| Crystal | Space group | Functional | Result |
|---|---|---|---|
| Zn2Ga2O5 | P6_3/mmc | DFT-r2SCAN | mean specific surface energy of the Wulff polyhedron 1.14 J m-2; fractional area of the dominant set of symmetry-equivalent faces on the Wulff polyhedron 47 %; particle flatness (Wulff model) 1; elongation of the equilibrium crystal shape 1.74; sphericity (Wulff construction) 0.865; formation energy of a 5 nm nanoparticle -1.733 eV/atom |
| Sc4SbS3 | C2/m | r²SCAN+rVV10 | mean specific surface energy of the Wulff polyhedron 0.685 J m-2; fractional area of the dominant set of symmetry-equivalent faces on the Wulff polyhedron 68 %; particle flatness (Wulff model) 1.01; elongation of the equilibrium crystal shape 1.04; sphericity (Wulff construction) 0.81; formation energy of a 5 nm nanoparticle -1.714 eV/atom |
| ordered Mg0.75Zn0.25S | Pmn2_1 | DFT-r2SCAN | mean specific surface energy of the Wulff polyhedron 0.668 J m-2; particle flatness (Wulff model) 1.08; formation energy of a 5 nm nanoparticle -1.357 eV/atom |
| CaHf4N5 | I4/m | DFT-r2SCAN | mean specific surface energy of the Wulff polyhedron 1.45 J m-2; particle flatness (Wulff model) 1.07; elongation of the equilibrium crystal shape 1; sphericity (Wulff construction) 0.82; formation energy of a 5 nm nanoparticle -1.682 eV/atom |
| Hf6Zr3N | R-3m | r²SCAN+rVV10 | mean specific surface energy of the Wulff polyhedron 2.18 J m-2; fractional area of the dominant set of symmetry-equivalent faces on the Wulff polyhedron 26 %; particle flatness (Wulff model) 1; elongation of the equilibrium crystal shape 1.06; sphericity (Wulff construction) 0.96; formation energy of a 5 nm nanoparticle -0.079 eV/atom |
| Ti3PdO | Cmcm | DFT-r2SCAN | mean specific surface energy of the Wulff polyhedron 1.93 J m-2; fractional area of the dominant set of symmetry-equivalent faces on the Wulff polyhedron 33.4 %; particle flatness (Wulff model) 1; elongation of the equilibrium crystal shape 1.1; sphericity (Wulff construction) 0.95; formation energy of a 5 nm nanoparticle -1.195 eV/atom |
| Fe2CoAl | P4/nmm | DFT-r2SCAN | mean specific surface energy of the Wulff polyhedron 2.406 J m-2; particle flatness (Wulff model) 1.02; elongation of the equilibrium crystal shape 1; sphericity (Wulff construction) 0.97; formation energy of a 5 nm nanoparticle -0.039 eV/atom |
| Sc4HfN4 | I4/m | r²SCAN+rVV10 | mean specific surface energy of the Wulff polyhedron 1.74 J m-2; fractional area of the dominant set of symmetry-equivalent faces on the Wulff polyhedron 61.7 %; particle flatness (Wulff model) 1.08; elongation of the equilibrium crystal shape 1; sphericity (Wulff construction) 0.84; formation energy of a 5 nm nanoparticle -1.765 eV/atom |